Simulation summary

| compound | symmetry | case | method | remark | result |
|---|---|---|---|---|---|
| Ge6Si3C | R3m, #160 | - | PBEsol | - | volume per atom 20 Å3/atom |
| C9H8BrNS | P-1, #2 | - | HSE06+D3 | - | theoretical lowest direct band-gap energy E_dir 3.127 eV |
| Tl3RbI4 | Cmmm, #65 | - | SevenNet-0 (machine-learned potential) | - | volume per atom 47 Å3/atom |
| BaP2O4H4 | Ccce, #68 | -1% uniaxial deformation along [001] | r²SCAN+D3(BJ) | - | orientationally averaged effective hole mass (harmonic average) 1.513 mₑ |
| Ge2H12B2N2 | P2_1/c, #14 | 4 GPa | LDA | - | theoretical band gap 3.2 eV |
| CMn2 | C2/m | spins up-up-down-down | PBEsol | - | a 4.812 angstrom; unit-cell edge length b 2.725 angstrom; unit-cell edge length c 4.278 angstrom; density ρ 7.216 g/cm3; mean distance to the closest neighbouring atom 1.922 angstrom |
| MoBiN2 | R-3m, #166 | - | LDA | doubtful: it includes the strain energy of another functional's geometry | ΔEf -0.2 eV atom⁻¹ |
| Al2Ni | C2/m, #12 | (100) in-plane biaxial strain of -1.5% | PET-MAD-S 1.6 (machine-learned potential) | - | strain energy 4.612 meV/atom; mean in-plane stress σ∥ (positive = tensile) -3.863 GPa |